Simulation summary

monoclinic HfO2 (P21/c), Y on Hf's site next to interstitial H, charge -1, spin 1/2, about C1 symmetry, nucleus: Hf with 7 O at 2.04 to 2.26 Å, 5.64 Å from the atom with the most spin by HSE (remark: hardly checked against measurements for such a metal; this charge is never the stable one; the orbital term is left out, and may be large; the isotropic part lacks core polarization) -> ¹⁷⁷Hf isotropic hyperfine parameter a_iso 16.1 MHz, dipolar ¹⁷⁷Hf hyperfine coupling constant T (A∥ = a_iso + 2T) -0.40 MHz